{"formula": "wurtzite ZnO", "sg": "P63mc", "case": "As on O's site, net spin 0 μB at charge +5 and 1 μB at charge +4, in a metastable form at charge +5", "xc": "DD-r2SCAN", "remark": "it has rearranged away from the named sites; one charge is never the lowest (negative U); the same atoms are lower as another defect; an unsure charge correction", "(5+/4+) CTL above the VBM [eV]": 1.47, "(5+/4+) CTL below the CBM [eV]": 1.88}
{"formula": "a-In–Ga–Zn–O with cation ratio In:Ga:Zn = 2:1:3", "case": "Zn atom (bonded to 4 O; 3.91 Å from the defect) at interstitial H (charge -1; as H on metal; nearest metals Zn at 1.7 Å, Zn at 1.9 Å, Zn at 2.5 Å, Zn at 2.8 Å and Zn at 3.1 Å)", "xc": "LAK on r2SCAN geometries", "remark": "such values missed their lab check; a learned potential made the glass; usually not the lowest form at this charge; includes a lasting rearrangement of the glass", "C_Q(⁶⁷Zn) [MHz]": 20.2}
{"formula": "monoclinic ZrO2", "sg": "P21/c", "case": "Sc on Zr's site, charge +1, spin 1, about C1 symmetry, nucleus: Sc with 7 O at 2.10 to 2.22 Å, part of the defect, 2.16 Å from the atom with the most spin", "xc": "r2SCAN on HSE06 geometries", "remark": "not checked against measurements; a lower, rearranged state exists; the sign means little, as η is near 1", "C_Q(⁴⁵Sc) [MHz]": 8.76}
{"formula": "gaseous SnCl3(NH2)", "case": "name: amidotrichlorotin", "xc": "G0W0@ωB97X-D3(BJ)//ωB97X-D3(BJ)", "remark": "not checked against measurements", "binding energy of occupied level 2 counted down from the HOMO, degenerate levels counted once [eV]": 12.1, "binding energy of occupied level 3 counted down from the HOMO, degenerate levels counted once [eV]": 12.4, "binding energy of occupied level 4 counted down from the HOMO, degenerate levels counted once [eV]": 12.5, "binding energy of occupied level 5 counted down from the HOMO, degenerate levels counted once [eV]": 13.9, "binding energy of occupied level 6 counted down from the HOMO, degenerate levels counted once [eV]": 14.5, "binding energy of occupied level 7 counted down from the HOMO, degenerate levels counted once [eV]": 17.4}
{"formula": "atomic S on the Si/Ti-terminated C54-TiSi2(131) surface", "case": "a < b < c setting, S coverage 1.4 nm⁻², lowest-energy site", "xc": "r2SCAN+rVV10 on rescaled rev-vdW-DF2 geometries", "remark": "the same calculation in rev-vdW-DF2 missed its lab check on pure metals", "ΔE_S = E(S*) − E(*) − [E(H₂S, gas) − E(H₂, gas)] [eV]": -2.40}
{"formula": "antipolar orthorhombic (Pbca) HfO2 with Al on 6.25% of the cation sites and W on 3.12% of the cation sites", "case": "stress-free, one quasi-random Hf29Al2WO64 cell", "xc": "HSE06 on r2SCAN+rVV10 geometries", "remark": "not checked against measurements", "energy relative to the polar orthorhombic Pca2_1 phase [meV per formula unit]": 6.0}
{"formula": "α-PdCl₂ (110)", "case": "reaction Pd(THF)* + 2 Cl* → Pd vacancy + PdCl2(THF)(g) at a top Pd atom (originally bonded to 4 Cl), surface area of 1.55 nm² per cell", "xc": "r2SCAN+rVV10", "remark": "not checked against measurements; a state may be metastable", "energy cost of releasing the etch product from the surface into the gas phase [eV]": 4.05}
{"formula": "ZB GaN containing 25% beryllium and 25% germanium (cation basis)", "case": "zero external stress, random alloy modelled by one Ga₂₄Be₁₂Ge₁₂N₄₈ SQS", "xc": "HSE06 on r2SCAN+rVV10 geometries", "remark": "not checked against measurements", "energy above the wurtzite phase [meV per formula unit]": -0.6}
{"formula": "third transition state for cleavage of the Si–Ge bond in the SiGe cluster model Si(GeH₃)(OH)₂-GeH₃ by HF₂⁻ in aqueous solution", "case": "4 further explicit waters, etchant at 1 mol/L, associative path; at this point: 2 H transfers", "xc": "B3LYP-D4/C-PCM", "r(Si–Ge_leaving) [angstrom]": 4.156, "imaginary frequency magnitude [cm^-1]": 1317}
{"formula": "(2×2)-O/Ru(0001), 0.25 ML in hcp hollow sites", "case": "band of the antisymmetric Ti-N stretch of N bonded to two C and Ti (mixed with the rock of CH3 bonded to N; one mode per cell) at the reacting site after the step Ti(NMe2)4 → Ti(NMe2)3* + NMe2*, in-plane cell area of 1.0 nm²", "xc": "rev-vdW-DF2", "remark": "such values missed their lab check in r2SCAN+rVV10; the product may have lower forms", "harmonic frequency [cm^-1]": 550}
{"formula": "Cl-covered Ge(110)", "case": "neutral Te atom on Ge's site, 1.36 nm² cell", "xc": "HSE06-D3(BJ)//r2SCAN+rVV10", "remark": "r2SCAN+rVV10 missed its lab check; includes the strain of a crowded layer; the dopant has lost some of that site's bonds", "segregation energy from the 6th to the 2nd atomic layer, negative if favorable [eV]": -1.53}
{"formula": "bare TiN(100)", "case": "one impact of a neutral 50 eV Ar atom, incident at 55° from the normal, on a line that passes 1.00 Å from N at the top and 0.68 Å from Ti 0.2 Å below the top, slab at 0 K, depths below the host's highest atom, negative above it", "xc": "r2SCAN molecular dynamics", "remark": "one trajectory, not a mean", "instantaneous slab kinetic energy (t = 0.8 fs) [eV]": 0.00, "instantaneous slab kinetic energy (t = 5 fs) [eV]": 0.00, "instantaneous slab kinetic energy (t = 9.2 fs) [eV]": 0.00, "instantaneous slab kinetic energy (t = 13.4 fs) [eV]": 0.00, "instantaneous slab kinetic energy (t = 17.6 fs) [eV]": 0.00, "instantaneous slab kinetic energy (t = 21.8 fs) [eV]": 0.01}
{"formula": "initially adsorbate-free Mo(110) slab with N added at an areal density of 1.2 nm⁻²", "case": "recoil ejection of N from the surface, N recoil perpendicular to and away from the surface, outermost site, 4 N–Mo surface bonds, cell area 0.84 nm², 0 K", "xc": "r²SCAN", "remark": "this method missed its lab check on differences between elements' cohesive energies", "E_removal (neutral N to infinite separation, unrelaxed) [eV]": 6.59}
{"formula": "(2×1)-reconstructed Si(100) surface with each dimer atom capped by a single H", "case": "etch step (*Si)2SiBr2 + Br2(g) → (*Si)SiBr3 + *SiBr (Br2 breaking the Si-Si back bond; once the site has reacted with 1 HBr), simulation cell of 1.18 nm²", "xc": "HSE06-D3(BJ)//r2SCAN+rVV10", "remark": "not checked against measurements", "binding energy of the reactant to the surface (negative if bound) [eV]": -0.46, "E_rxn (product minus isolated reactants) [eV]": -1.13, "reaction energy from separated reactants to product at the most favorable site found [eV]": -1.47}
{"formula": "P on the Si site at the coincidence interface between tetragonal MoSi₂(110) and Ta-terminated TaN(0001) in the WC structure", "case": "0.71 nm² of interface per solute atom, surface cell ratio 4:9, relative rotation 0.1°, residual TaN strain 2.8% / 2.5%", "xc": "PBEsol", "remark": "not checked against measurements; an idealized interface, with no sites tried inside the TaN", "segregation energy at the most stable site, relative to a substitutional site in bulk MoSi₂ (negative = favorable segregation) [eV]": -0.41}
{"formula": "amorphous SiO2 with 4.1 OH per nm²", "case": "C atom (in C5H5Zr; bonded to H, 2 C and Zr; one of 5 alike) of the adsorbed product of the step O-H* + (O)2Zr(C5H5)(NMe2)* → (O)3Zr(C5H5)* + HNMe2 (earlier: ZrCp(NMe2)3 binds at O-H and loses NMe2 as HNMe2, then the grafted group loses NMe2 as HNMe2 to another O-H), coverage 0.69 per nm²", "xc": "r2SCAN ΔSCF on r2SCAN+rVV10 geometries", "remark": "its lab check passed, but had no case like this; one small patch, and a learned potential made the glass; the surface is metastable, as it has a lower form; the product may have lower forms", "BE(C 1s) relative to E_vac of the surface prior to adsorption (single-line experimental calibration) [eV]": 290.54}